r2SCAN+rVV10 gives the lead platinum tin oxide Pb2PtSn3O12 (space group P2/c) a volume per atom of 12.2 Å³ per atom.

r2SCAN predicts that Ti4Co4SnSb3H (space group Cm) has a volume per atom of 15.7 Å³ per atom.